DFT results

As4 Au1 La2 Pd3 [C222, No. 21], Zr_{La}, 1 in 6; MS0; density of states within about 0.4 eV of the Fermi level 0.343 states/eV per atom
Ta1 Ti5 [P6̄2m, No. 189]; DFT-PBEsol; density of states within about 0.4 eV of the Fermi level 1.417 states/eV per atom
Al1 Cu2 Pt1 [C2/m, No. 12], Cu_{Pt}⁰, 36-atom cell; r2SCAN+SOC; density of states within about 0.4 eV of the Fermi level 0.300 states/eV per atom
cubic antiperovskite La₃AlN, Ga_{Al}, 1 in 8; DFT-HSE06; density of states within about 0.4 eV of the Fermi level 0.414 states/eV per atom
Ta2W9Mo [I4/mmm], neutral Ta vacancy, 24-atom cell; MVS; density of states within about 0.4 eV of the Fermi level 0.481 states/eV per atom
MgIrGe [P4/nmm], Cu substituting for Ir, 1 in 8; optPBE-vdW; density of states within about 0.4 eV of the Fermi level 0.437 states/eV per atom
Ag1 Co1 [P3̄m1, No. 164], Fe_{Co} (3-fold site), 25% Fe; DFT-HSE06; density of states within about 0.4 eV of the Fermi level 0.338 states/eV per atom; spin polarisation near the Fermi level -29.85 %; net spin moment of the cell 9.289 μB; largest spin moment on one atom 3.401 μB
Pd1 Te4 Zr1 [P3̄m1, No. 164]; revTPSS; density of states within about 0.4 eV of the Fermi level 0.450 states/eV per atom
Co1 Mo1 Rh1 Ru1 [Pm, No. 6], Co_{Mo}⁰ (site 1 of 2), 32-atom cell; DFT-PBEsol; density of states within about 0.4 eV of the Fermi level 0.932 states/eV per atom; spin polarisation near the Fermi level 1.57 %; net spin moment of the cell 3.571 μB; largest spin moment on one atom 1.439 μB
C1 Ga1 V2 [P6₃/mmc, No. 194], Ge_{Ga}, 1 in 8; HISS; density of states within about 0.4 eV of the Fermi level 0.405 states/eV per atom
Ni5Al2Ge [C2/m], As substituting for Ge, 1 in 4; DFT-HSE06; density of states within about 0.4 eV of the Fermi level 0.369 states/eV per atom
Ba2 O6 Ru1 Ti1 [Cmmm, No. 65]; vdW-DF-C09; density of states within about 0.4 eV of the Fermi level 0.410 states/eV per atom; spin polarisation near the Fermi level -1.83 %; largest spin moment on one atom 0.268 μB
TaRhCu2 [I-4m2], neutral Rh-on-Ta antisite, 36-atom cell; r2SCAN+SOC; density of states within about 0.4 eV of the Fermi level 0.499 states/eV per atom
1T-PtSe₂ [P3̄m1, No. 164], Sn_{Se}, 1 in 18; rev-vdW-DF2; density of states within about 0.4 eV of the Fermi level 0.260 states/eV per atom
Co1 Ta1 V1 [Ima2, No. 46]; DFT-r2SCAN; density of states within about 0.4 eV of the Fermi level 1.019 states/eV per atom; energy of mixing from Ta2Co and V2Co in the I4/mcm structure 29.59 meV/atom
Co2 Nb2 Ti1 W1 [I4mm, No. 107]; DFT-PBEsol; density of states within about 0.4 eV of the Fermi level 1.094 states/eV per atom; highest zone-centre vibration of the computed cell 277.4 cm⁻¹